formula; space group; system; functional; remark; result
amorphous InGaZnO_x (In/Ga/Zn molar ratio 3/2/1); -; O atom (bonded to 2 In and 1 Ga at 1.82 to 2.33 Å), melt-quench model no. 5, without defects; r2SCAN with semicore states; "such values missed their lab check; a learned potential made the glass"; quadrupole coupling C_Q of ¹⁷O 5.41 MHz
ZrSiO4; I41/amd; Y on Zr's site next to interstitial H, charge 0; r2SCAN meta-GGA; such values missed their lab check; "initial-state O 1s binding-energy shift from the perfect crystal (one atom 3.6 Å from the defect's centre) 0.04 eV; initial-state O 1s binding-energy shift from the perfect crystal (one atom 3.7 Å from the defect's centre) -0.31 eV"
surface step Ir(acac)3* → Ir(CH3C(O)CC(CH3)O)(acac)2* + H* on a slab of Ir(211) carrying 1.1 preadsorbed acetylacetonate per nm²; -; 1.82 nm² cell, acac: acetylacetonate; optB88-vdW//rev-vdW-DF2; the same calculation in rev-vdW-DF2 missed its lab check on clean surfaces' barriers; "activation barrier from the adsorbed reactant 1.03 eV; energy of the transition state less that on the clean surface, both relative to the gas 0.67 eV"
one Ca atom on free-standing pristine monolayer 1T-ZrS2; -; at the transition state for passing through; r2SCAN+rVV10; -; "distance from the sheet's mid-plane 0.15 Å; Bader charge of Ca 1.35 e; Hirshfeld moment of Ca 0.00 μB; net spin moment 0.0 μB; shortest Ca-S distance 2.72 Å; shortest Ca-Zr distance 2.84 Å"